Calculated properties

F_O in amorphous In-Ga-Zn-O (In:Ga:Zn = 1:1:2), at an O site originally bonded to Ga at 1.80 Å, Ga at 1.88 Å, Zn at 1.96 Å by HSE06 (relaxed in HSE06) (remark: a learned potential made the glass; not checked against measurements; one site in one model) => transition level (+/-) below Ec -0.43 eV
a-Ga-Zn-O (Ga:Zn = 1:2) containing an O_i defect, at a site where it rests at charge 0 as a peroxide ion, with O bonded to Zn at 1.97 Å, Ga at 2.21 Å, Zn at 2.24 Å, and O bonded to Zn at 1.93 Å, Zn at 2.00 Å by HSE06 (remark: a learned potential made the glass; not checked against measurements, and a related check on crystals missed; a single hole may be bound too weakly; one site in one model) => acceptor level (0/-) below Ec 0.73 eV, acceptor level (0/-) above Ev 2.03 eV
interstitially incorporated O2 molecule in amorphous InGaZnO4 prepared by melt quenching at 270 K/ps, at a site beside a void where it rests at charge 0 as a triplet O2 molecule, with O bonded to no metal, and O bonded to no metal by HSE06 (remark: a learned potential made the glass; not checked against measurements, and a related check on crystals missed; one site in one model; includes a lasting rearrangement of the glass) => transition level (0/2-) below Ec 0.50 eV, acceptor level (0/-) below Ec 0.60 eV, double acceptor level (-/2-) below Ec 0.40 eV
interstitial O in amorphous In-Ga-Zn oxide (In:Ga:Zn = 2:1:1), at a site where it rests at charge 0 as a peroxide ion, with O bonded to In at 2.18 Å, Ga at 2.19 Å, In at 2.24 Å, and O bonded to In at 2.11 Å by DD-PBE0 (remark: a learned potential made the glass; not checked against measurements, and a related check on crystals missed; one site in one model) => transition level (0/2-) below Ec 1.15 eV, transition level (0/2-) above Ev 2.00 eV
substitutional N at the O site in amorphous Ga2O3, at an O site originally bonded to Ga at 1.83 Å, Ga at 1.93 Å, Ga at 1.95 Å by HISS (remark: a learned potential made the glass; not checked against measurements, and a related check on crystals missed; one site in one model) => transition level (+/-) below Ec 2.06 eV, transition level (+/-) above Ev 2.66 eV
N-for-O substitution in amorphous In-Zn oxide with 2 In to every 1 Zn, at an O site originally bonded to In at 2.10 Å, In at 2.18 Å, In at 2.26 Å, In at 2.26 Å by HSE06 (relaxed in HSE06) (remark: a learned potential made the glass; not checked against measurements, and a related check on crystals missed; one site in one model) => donor level (+/0) below Ec -0.23 eV, acceptor level (0/-) below Ec 0.45 eV, transition level (+/-) above Ev 1.82 eV, donor level (+/0) above Ev 2.16 eV, acceptor level (0/-) above Ev 1.49 eV
O2 molecule at an interstitial site in amorphous InGaZnO with an In:Ga:Zn ratio of 4:2:3, at a site beside a void where it rests at charge 0 as a triplet O2 molecule, with O bonded to Zn at 2.35 Å, and O bonded to Zn at 2.41 Å by r2SCAN (remark: a learned potential made the glass; not checked against measurements, and a related check on crystals missed; one site in one model) => acceptor level (0/-) below Ec 0.20 eV
an interstitial O2 molecule in amorphous In-Ga-Zn oxide (In:Ga:Zn = 1:2:1), at a site beside a void where it rests at charge 0 as a triplet O2 molecule, with O bonded to no metal, and O bonded to Zn at 2.46 Å by HSE06 (remark: a learned potential made the glass; not checked against measurements, and a related check on crystals missed; one site in one model) => transition level (0/2-) below Ec 0.58 eV, acceptor level (0/-) below Ec 0.55 eV, double acceptor level (-/2-) below Ec 0.61 eV